Simulation summary

BLYP gives a vanadium-on-bismuth substitution in monoclinic TaBiBa₂O₆ (substituted fraction x = 1/4) a total spin magnetic moment of the cell of 2 μB and a largest on-site spin moment of 1.794 μB.
rVV10 predicts that Si substituting for B in CaB2N4H16 (C2/m) (1 in 6) has a total spin magnetic moment of the cell of 1 μB and a largest on-site spin moment of 0.070 μB.
DFT-PBEsol predicts that a neutral cobalt-on-scandium antisite defect (Co_{Sc}) in orthorhombic Co₂NbScSb₂ (Pmn2₁, no. 31) (simulation box of 24 atoms) has a total spin magnetic moment of the cell of 3.978 μB and a largest on-site spin moment of 2.099 μB.
r²SCAN+D3(BJ) gives Te substituting for Cl (next to 1 Ag) in Cs2AgAuCl6 (I4/mmm) (1 in 24) a total spin magnetic moment of the cell of 1 μB and a largest on-site spin moment of 0.592 μB.
DFT (r2SCAN) predicts that a neutral O interstitial in Ac2MnO2Se2 (P-1) (28-atom cell) has a total spin magnetic moment of the cell of 0.000 μB and a largest on-site spin moment of 4.127 μB.
hybrid DFT (HSE06) predicts that the neutral nitrogen vacancy (V_{N}) in tetragonal Al₄CN₂O (I-42m, no. 121) (simulation box of 40 atoms) (remark: doubtful) has a total spin magnetic moment of the cell of 0.250 μB and a largest on-site spin moment of 0.009 μB.
DFT (r2SCAN) predicts that a cerium-on-tantalum substitution (Ce_{Ta}) in orthorhombic Ta₂O₅ (Pmmn, no. 59) (doped with 12.5% cerium) (remark: doubtful: the moment doesn't fit the electron count, so bands are partly filled on this k-mesh) has a total spin magnetic moment of the cell of 0.876 μB and a largest on-site spin moment of 0.122 μB.
DFT (LDA) predicts that Ge substituting for P in AlPO4 (Cmcm) (1 in 8) has a total spin magnetic moment of the cell of 1.001 μB and a largest on-site spin moment of 0.235 μB.
DFT-PBEsol gives an antimony-on-molybdenum substitution (Sb_{Mo}) (site 1 of 2) in hexagonal Mo₆BaTe₆ (P-6, no. 174) (substituted fraction x = 1/12) (remark: doubtful: the moment doesn't fit the electron count, so bands are partly filled on this k-mesh) a total spin magnetic moment of the cell of 0.847 μB and a largest on-site spin moment of 0.106 μB.
DFT (r2SCAN) predicts that a neutral native chlorine interstitial (Clᵢ) in rhombohedral InScRb₂Cl₆ (R-3, no. 148) (simulation box of 30 atoms) has a total spin magnetic moment of the cell of 1 μB and a largest on-site spin moment of 0.293 μB.
r²SCAN+D3(BJ) gives a neutral Al interstitial in Ga6Al2NP7 (Cm) (48-atom cell) (remark: doubtful) a total spin magnetic moment of the cell of 0.500 μB and a largest on-site spin moment of 0.031 μB.
DFT (LDA) gives a nitrogen-on-oxygen substitution (N_{O}) in orthorhombic H₂MnOCl₂ (Pnma, no. 62) (substituted fraction x = 1/8) a total spin magnetic moment of the cell of 39 μB and a largest on-site spin moment of 4.796 μB.
DFT (LDA) predicts that a palladium-on-cobalt substitution (Pd_{Co}) (8-fold site) in monoclinic Al₄Ni₂Co₃Ru₃ (P2/m, no. 10) (doped with 16.7% palladium) (remark: doubtful) has a total spin magnetic moment of the cell of 1.251 μB.
optPBE-vdW predicts that a nitrogen-on-oxygen substitution (N_{O}) (3-fold site) in a sheet of MnTeMoO₆ (substituted fraction x = 1/24) (remark: not the ground state) has a total spin magnetic moment of the cell of 19 μB and a largest on-site spin moment of 4.393 μB.
DFT (r2SCAN) predicts that a phosphorus-on-selenium substitution (P_{Se}) in monoclinic Sr₃SeTe₂ (C2/m, no. 12) (substituted fraction x = 1/5) has a total spin magnetic moment of the cell of 0.999 μB and a largest on-site spin moment of 0.315 μB.
DFT (r2SCAN) gives a phosphorus-on-titanium substitution (P_{Ti}) in ilmenite TiNiO₃ (R-3, no. 148) (substituted fraction x = 1/8) (remark: not the ground state) a total spin magnetic moment of the cell of 15 μB and a largest on-site spin moment of 1.616 μB.
hybrid DFT (HSE06) predicts that an aluminum-on-cadmium substitution (Al_{Cd}) (site 2 of 6) in trigonal CdO (P3m1, no. 156) (substituted fraction x = 1/24) (remark: doubtful) has a total spin magnetic moment of the cell of 0.000 μB and a largest on-site spin moment of 0.000 μB.
r²SCAN+rVV10 predicts that an indium-on-zinc substitution (In_{Zn}) in tetragonal ZnBaSe₂ (P4₂/m, no. 84) (substituted fraction x = 1/8) has a total spin magnetic moment of the cell of 1 μB and a largest on-site spin moment of 0.184 μB.
r²SCAN+rVV10 predicts that an yttrium-on-tantalum substitution (Y_{Ta}) in rhombohedral TaLaBa₂O₆ (R-3, no. 148) (substituted fraction x = 1/4) has a total spin magnetic moment of the cell of 1.99 μB and a largest on-site spin moment of 0.263 μB.
DFT-PBEsol predicts that a molybdenum-on-tellurium substitution (Mo_{Te}) in α-TeO₂ (doped with 12.5% molybdenum) has a total spin magnetic moment of the cell of 2 μB.
DFT (r2SCAN) gives K substituting for Ba (12-fold site) in Ba2Ta2O7 (Cmcm) (1 in 8) a total spin magnetic moment of the cell of 0.968 μB and a largest on-site spin moment of 0.063 μB.
PBEsol+SOC predicts that the neutral aluminum vacancy (V_{Al}) in monoclinic Al₂O₃ (Cm, no. 8) (simulation box of 30 atoms) has a total spin magnetic moment of the cell of 2.999 μB, a largest on-site spin moment of 0.807 μB and a largest magnitude of the atomic orbital moment μL of 0.005 μB.
r²SCAN+D3(BJ)-ATM predicts that a phosphorus-on-oxygen substitution (P_{O}) (site 2 of 2) in orthorhombic GaLaO₃ (Pnma, no. 62) (substituted fraction x = 1/24) has a total spin magnetic moment of the cell of 1 μB and a largest on-site spin moment of 0.393 μB.
DFT-PBEsol gives a boron-on-carbon substitution (B_{C}) in cubic HgRb₂C₄N₄ (substituted fraction x = 1/16) a total spin magnetic moment of the cell of 1 μB and a largest on-site spin moment of 0.117 μB.
r²SCAN+rVV10 gives a neutral copper interstitial defect (Cuᵢ) in orthorhombic FeAs₂O (Pmc2₁, no. 26) (simulation box of 32 atoms) a total spin magnetic moment of the cell of 0.926 μB and a largest on-site spin moment of 3.187 μB.
rVV10 gives an arsenic-on-sulfur substitution (As_{S}) (site 1 of 4) in hexagonal In₂ZnS₄ (P-3m1, no. 164) (substituted fraction x = 1/24) (remark: doubtful: the moment doesn't fit the electron count, so bands are partly filled on this k-mesh) a total spin magnetic moment of the cell of 0.647 μB and a largest on-site spin moment of 0.109 μB.
DFT (r2SCAN) gives a tantalum-on-hafnium substitution (Ta_{Hf}) in tetragonal HfBa₂O₄ (I4/mmm, no. 139) (substituted fraction x = 1/5) (remark: doubtful: the moment doesn't fit the electron count, so bands are partly filled on this k-mesh) a total spin magnetic moment of the cell of 0.628 μB and a largest on-site spin moment of 0.265 μB.
LAK predicts that a neutral Li interstitial in RbMgBO3 (P213) (24-atom cell) has a total spin magnetic moment of the cell of 1 μB and a largest on-site spin moment of 0.100 μB.
DFT-PBEsol gives an iron-on-tin substitution (Fe_{Sn}) in tetragonal SnZnAg₂S₄ (I-42m, no. 121) (substituted fraction x = 1/4) a total spin magnetic moment of the cell of 4 μB and a largest on-site spin moment of 3.087 μB.
DFT (r2SCAN) gives B substituting for C in KNiAu3C6N6 (P312) (1 in 12) a total spin magnetic moment of the cell of 3 μB and a largest on-site spin moment of 1.696 μB.
DFT (r2SCAN) gives a tin-on-bismuth substitution (Sn_{Bi}) in monoclinic BiKO₂ (C2/c, no. 15) (substituted fraction x = 1/8) a total spin magnetic moment of the cell of 1 μB and a largest on-site spin moment of 0.128 μB.
DFT (r2SCAN) gives a platinum-on-zinc substitution (Pt_{Zn}) in Zn₂SiO₄-II (substituted fraction x = 1/8) a total spin magnetic moment of the cell of 2 μB.